Simulation summary

Q: What does r2SCAN + Kubo-Greenwood on PBEsol geometries give for randomly placed Ru atoms on Ni sites in NiAl (Pm-3m) (6.1 per 100 lattice sites, or 12% of the Ni sites, atoms at rest, averaged over directions)?
A: The ρ_0 is 29.0 μΩ·cm and the specific residual resistivity of the defects ρ_0/c is 4.7 μΩ cm per % of sites.

Task: estimate the LDA + Kubo-Greenwood on PBEsol geometries result for non-crystalline Ru48Al12C40 (melt-quenched, atoms at rest) (remark: the same calculation in r2SCAN missed its lab check on glasses; some light atoms bonded to each other; a learned potential made the glass).
Answer: zero-temperature resistivity 242 μΩ·cm

Q: What does r2SCAN + Kubo-Greenwood on PBEsol geometries give for randomly placed Re atoms on Mo sites in Mo (Im-3m) (25.0 per 100 lattice sites, atoms at rest, averaged over directions) (remark: spin-orbit coupling, which is left out, would probably raise it)?
A: The ρ_0 is 5.4 μΩ·cm and the specific residual resistivity of the defects ρ_0/c is 0.22 μΩ cm per % of sites.

Task: estimate the r2SCAN + Kubo-Greenwood on PBEsol geometries result for non-crystalline Mo54Si36N10 (melt-quenched, atoms at rest) (remark: this method missed its lab check on glasses; quenched so fast that a real film may be bonded otherwise; a learned potential made the glass).
Answer: zero-temperature resistivity 185 μΩ·cm

Task: estimate the LDA + Kubo-Greenwood on PBEsol geometries result for fluorine atoms randomly occupying silicon lattice sites in nickel disilicide (#225) (2.9 per 100 lattice sites, or 4% of the Si sites, atoms at rest, averaged over directions) (remark: many defects may have changed form on relaxing; not fully relaxed).
Answer: ρ_0 69.2 μΩ·cm and specific residual resistivity of the defects ρ_0/c 24 μΩ cm per % of sites

Task: estimate the PBEsol + Kubo-Greenwood result for non-crystalline Ni72Al18N10 (melt-quenched, begun with parallel moments, atoms at rest, two spin channels in parallel) (remark: this method missed its lab check on glasses; spin mixing could raise it; a learned potential made the glass).
Answer: zero-temperature resistivity 125 μΩ·cm

Q: What does r2SCAN + Kubo-Greenwood on PBEsol geometries give for non-crystalline Ru36Ta54C10 (melt-quenched, atoms at rest) (remark: this method missed its lab check on glasses; a learned potential made the glass)?
A: The zero-temperature resistivity is 157 μΩ·cm.

Task: estimate the LDA + Kubo-Greenwood on PBEsol geometries result for niobium atoms randomly occupying tantalum lattice sites in elemental tantalum (#229) (12.0 per 100 lattice sites, atoms at rest, averaged over directions) (remark: spin-orbit coupling, which is left out, would probably raise it).
Answer: ρ_0 1.5 μΩ·cm and specific residual resistivity of the defects ρ_0/c 0.12 μΩ cm per % of sites